Computed values

Crystal	Symmetry	Method	Cross-section σ at the first sulfur K-edge NEXAFS peak with a full 1s hole [Mb]	S K-edge first-peak energy with a full core hole [eV]	First-inflection energy of the sulfur K absorption edge with a full 1s core hole [eV]	Position of the sulfur K-edge absorption maximum in the full core-hole (FCH) approximation [eV]
SOF2	P21/c	r2SCAN, with a whole hole	0.721	2477.1	2476.5	2477.1